DFT results

Formula	System	Method	Remark	Result
amorphous GaZnO_x (Ga/Zn = 5/1)	Zn atom (bonded to 4 O; 2.75 Å from the defect) at interstitial H (charge -1; as a hydroxyl; nearest metals Ga at 2.4 Å, Ga at 2.5 Å, Zn at 2.8 Å, Ga at 2.9 Å and Ga at 3.0 Å)	LAK on r²SCAN geometries	such values missed their lab check; a learned potential made the glass; metals trap two of the electrons; includes a lasting rearrangement of the glass; the sign means little, as η is near 1	quadrupole coupling C_Q of ⁶⁷Zn -14.4 MHz
HCOOH* → CHOH* + O* on Mo(321) precovered with 1.2 C₆H₆/nm²	in-plane cell area 1.67 nm²	r²SCAN+rVV10//rev-vdW-DF2	the same calculation in rev-vdW-DF2 missed its lab check on clean surfaces' barriers; any barrier to entering the layer is left out	energy of the transition state relative to the gas-phase reactant -1.57 eV